DFT results

Task: estimate the PBEsol result for a (110) slab of orthorhombic Ni<sub>4</sub>Fe<sub>3</sub> (space group Immm) (10.1 Å film).
Answer: surface energy per unit area 2.46 J/m2

Task: estimate the PET-OMat-S (machine-learned potential) result for a (010) slab of orthorhombic InMoO<sub>4</sub> (space group Cmmm) (10.2 Å film).
Answer: surface energy per unit area 0.58 J/m2

Task: estimate the PBEsol result for a (11-20) slab of trigonal IrBaGeO<sub>6</sub> (space group P312) (5.1 Å film) (remark: not the ground state).
Answer: surface energy per unit area 0.59 J/m2

Q: What does BEEF-vdW give for the (001) surface of Rh4InSe8 (space group F-43m) (10.5 Å film) (remark: doubtful: it includes the strain energy of another functional's geometry)?
A: The surface energy per unit area is 0.34 J/m2.

Q: What does WC give for a (10-10) slab of rhombohedral Bi<sub>2</sub>ScCa (space group R-3m) (12.2 Å film) (remark: doubtful: it includes the strain energy of another functional's geometry)?
A: The surface energy per unit area is 0.86 J/m2.

Task: estimate the HSE06 result for a (100) slab of tetragonal Y<sub>4</sub>CSn<sub>2</sub> (space group I4/mmm) (7.1 Å film) (remark: doubtful: it includes the strain energy of another functional's geometry).
Answer: surface energy per unit area 1.25 J/m2

Q: What does r²SCAN give for a (11-20) slab of rhombohedral NiSrSi<sub>2</sub> (space group R3m) (5.8 Å film)?
A: The surface energy per unit area is 0.94 J/m2.

Task: estimate the LDA result for a (100) slab of tetragonal ZnPdSrGe<sub>2</sub> (space group I-4m2) (8.5 Å film) (remark: doubtful: it includes the strain energy of another functional's geometry).
Answer: surface energy per unit area 1.12 J/m2

Task: estimate the HISS result for a (10-10) slab of hexagonal Pt<sub>5</sub>Co (space group P-62m) (16.4 Å film) (remark: doubtful: it includes the strain energy of another functional's geometry).
Answer: surface energy per unit area 1.15 J/m2

Task: estimate the HSE06 result for a (100) slab of tetragonal CuIr<sub>8</sub> (space group I4/mmm) (12.1 Å film) (remark: doubtful: it includes the strain energy of another functional's geometry).
Answer: surface energy per unit area 3.20 J/m2

Q: What does r²SCAN give for the (11-20) surface of AgCu2 (space group P3112) (8.4 Å film)?
A: The surface energy per unit area is 1.37 J/m2.

Q: What does MS-B86bl give for a (10-10) slab of rhombohedral AuAg<sub>3</sub>Se<sub>2</sub> (space group R32) (8.4 Å film) (remark: doubtful: it includes the strain energy of another functional's geometry)?
A: The surface energy per unit area is 0.04 J/m2.

Task: estimate the r²SCAN result for a (010) slab of monoclinic Be<sub>2</sub>MgTe<sub>3</sub> (space group Cc) (6.3 Å film).
Answer: surface energy per unit area 0.42 J/m2

Task: estimate the HSE06 result for the (101) surface of PdNiSn4 (space group P4/mmm) (7.3 Å film) (remark: doubtful: it includes the strain energy of another functional's geometry).
Answer: surface energy per unit area 0.61 J/m2

Q: What does HSE06 give for a (100) slab of monoclinic Tc<sub>2</sub>P<sub>3</sub> (space group C2/m) (5.1 Å film) (remark: doubtful: it includes the strain energy of another functional's geometry)?
A: The surface energy per unit area is 1.26 J/m2.

Q: What does optPBE-vdW give for a (001) slab of monoclinic Bi<sub>2</sub>In<sub>3</sub>La (space group C2/c) (13.8 Å film) (remark: doubtful: it includes the strain energy of another functional's geometry)?
A: The surface energy per unit area is 0.41 J/m2.